{"compound": "Ba4In2Te2S5", "space_group": "P4/mbm", "system": "at 600 K", "method": "r²SCAN+rVV10", "wavenumber below which vibrational modes carry 50% of the heat current [cm⁻¹]": 34, "wavenumber below which vibrational modes carry 90% of the heat current [cm⁻¹]": 84}
{"compound": "Cu3TaTe2S2", "space_group": "No. 35", "system": "at 600 K", "method": "DFT (r2SCAN)", "wavenumber below which vibrational modes carry 50% of the heat current [cm⁻¹]": 39, "wavenumber below which vibrational modes carry 90% of the heat current [cm⁻¹]": 60}
{"compound": "Ti3Pt4Bi2Sb2", "space_group": "No. 121", "system": "at 300 K", "method": "DFT (r2SCAN)", "wavenumber below which vibrational modes carry 50% of the heat current [cm⁻¹]": 37, "wavenumber below which vibrational modes carry 90% of the heat current [cm⁻¹]": 79}
{"compound": "MnZrSe3", "space_group": "No. 12", "system": "at 300 K", "method": "DFT (r2SCAN)", "wavenumber below which vibrational modes carry 50% of the heat current [cm⁻¹]": 31, "wavenumber below which vibrational modes carry 90% of the heat current [cm⁻¹]": 101}
{"compound": "Ba3CoNb2O9", "space_group": "P-3m1", "system": "at 600 K", "method": "r²SCAN+U", "wavenumber below which vibrational modes carry 50% of the heat current [cm⁻¹]": 63, "wavenumber below which vibrational modes carry 90% of the heat current [cm⁻¹]": 304}
{"compound": "NaCa3RuO6", "space_group": "No. 167", "system": "at 600 K", "method": "DFT (r2SCAN)", "wavenumber below which vibrational modes carry 50% of the heat current [cm⁻¹]": 79, "wavenumber below which vibrational modes carry 90% of the heat current [cm⁻¹]": 260}
{"compound": "ThSe3", "space_group": "P21/m", "system": "at 600 K", "method": "r²SCAN+rVV10", "wavenumber below which vibrational modes carry 50% of the heat current [cm⁻¹]": 31, "wavenumber below which vibrational modes carry 90% of the heat current [cm⁻¹]": 87}
{"compound": "Sc2SnTe4", "space_group": "No. 12", "system": "at 300 K", "method": "r²SCAN+rVV10", "wavenumber below which vibrational modes carry 50% of the heat current [cm⁻¹]": 34, "wavenumber below which vibrational modes carry 90% of the heat current [cm⁻¹]": 90}
{"compound": "In2Te5(I)", "system": "at 300 K", "method": "r²SCAN+rVV10", "wavenumber below which vibrational modes carry 50% of the heat current [cm⁻¹]": 26, "wavenumber below which vibrational modes carry 90% of the heat current [cm⁻¹]": 66}
{"compound": "alpha-PbO2-type GeO2", "space_group": "Pbcn", "system": "at 300 K", "method": "DFT (r2SCAN)", "wavenumber below which vibrational modes carry 50% of the heat current [cm⁻¹]": 107, "wavenumber below which vibrational modes carry 90% of the heat current [cm⁻¹]": 303}
{"compound": "Sc3O2F5", "space_group": "Pnma", "system": "at 300 K", "method": "DFT (r2SCAN)", "wavenumber below which vibrational modes carry 50% of the heat current [cm⁻¹]": 95, "wavenumber below which vibrational modes carry 90% of the heat current [cm⁻¹]": 253}
{"compound": "MoCl3", "space_group": "No. 163", "system": "at 600 K", "method": "r²SCAN+U+rVV10", "wavenumber below which vibrational modes carry 50% of the heat current [cm⁻¹]": 47, "wavenumber below which vibrational modes carry 90% of the heat current [cm⁻¹]": 103}